DFT results

Calculations on ordered Ta$_{0.5}$Nb$_{0.5}$C (C2/m) with r2SCAN yield a DOS within ~0.4 eV of E$_F$ of 0.329 states/eV per atom.

With rSCAN, we obtain for NbIrCuAl (P-43m) a DOS within ~0.4 eV of E$_F$ of 0.427 states/eV per atom.

With PBEsol, we obtain for Ag$_5$Al$_2$ (C2/c) a DOS within ~0.4 eV of E$_F$ of 0.270 states/eV per atom.

With HSE06, we obtain for MgHg2Hf3Ti3Ag3 (Cmm2) (-0.5% uniaxial strain along [010]) a DOS within ~0.4 eV of E$_F$ of 0.363 states/eV per atom.

With LDA, we obtain for Ag2FeSiS4 (Pc) (spins parallel) a DOS within ~0.4 eV of E$_F$ of 0.374 states/eV per atom, a spin polarization near E$_F$ of -87.35 % and a highest spin magnetic moment among all atomic sites of 2.974 Bohr magnetons.

With OFR2, we obtain for Fe11Si (Cmmm) (no spin) a DOS within ~0.4 eV of E$_F$ of 1.569 states/eV per atom and an energy relative to the ferromagnetically initialized state of 271.9 meV per Fe atom.

With PBEsol, we obtain for Au$_2$Cu$_2$O$_3$ (I4$_1$/amd) (remark: doubtful) a DOS within ~0.4 eV of E$_F$ of 0.462 states/eV per atom and a highest spin magnetic moment among all atomic sites of 0.179 Bohr magnetons.

With PBEsol, we obtain for WNi3 (P21/m) (on the lattice of TaNi3) a DOS within ~0.4 eV of E$_F$ of 0.717 states/eV per atom.